At the TASK level, interstitial-type H defect near the boundary of non-crystalline HfO2 on non-crystalline In3GaZn2O8 (site in a-HfO2 at 1.7 Å from interface no. 1, bound to 1 O in the +1 state and to 1 In plus 1 Zn in the -1 state) (remark: one site in one model; shallow levels aren't counted; its depth differs with its charge) shows a stable charge with the Fermi level at the VBM of amorphous In3GaZn2O8 of 1 e and a stable charge with the Fermi level at the CBM of amorphous In3GaZn2O8 of -1 e.
At the HISS level, W on In's site near the interface of amorphous Al2O3 on amorphous In3GaZn2O8 (2.5 Å into the amorphous In3GaZn2O8 from interface 1) (remark: one site in one model; shallow levels aren't counted) shows a stable charge with the Fermi level at the VBM of amorphous In3GaZn2O8 of 3 e and a stable charge with the Fermi level at the CBM of amorphous In3GaZn2O8 of 2 e.